Computed values

With ωB97M-V//ωB97X-D3(BJ), we obtain for the gas-phase dissociation Ni(OH)(iPr-amd)⁻ → Ni(OH)⁻ + iPr-amd (iPr-amd: N,N'-diisopropylacetamidinato) (remark: not checked against measurements; a ground state's spin is unsure) an E_diss at 0 K of 3.70 eV.
Calculations on the band of the rock of CH3 bonded to C (mixed with the twist of CH2 bonded to C and Zn; the highest in wavenumber of 4 such; one mode per cell) at the reacting site after the step ZnEt2 → ZnEt* + Et* on Ru(0001) with 0.25 ML of O in hcp hollows, (2×2) (1.0 nm² surface cell) with r2SCAN+rVV10 (remark: the product may have lower forms) yield a contrib. of named motion to band of 46 %.
Calculations on a He interstitial defect (He_i) in TaN (tantalum nitride) (P-62m) (another low-energy site, He with 1 Ta and 3 N neighbors, 1.57 Å from the nearest ideal Ta lattice position) with DFT-r2SCAN yield a He vibrational energy ħω (lowest of three modes, frozen host lattice) of 51 meV, a He vibrational energy ħω (middle of three modes, frozen host lattice) of 121 meV and a highest He vibrational frequency ħω in the rigid-lattice approximation of 179 meV.
Calculations on Y on Hf's site next to interstitial Cu in monoclinic HfO2 (P21/c) (in its lowest form at each charge) with DFT-r2SCAN (remark: not checked against measurements) yield a relaxation volume ΔV_rel of the +1 charge state, Fermi energy at the valence band edge of 13.8 Å3 and a relaxation volume for q = +1, EF at the CBM of 14.6 Å3.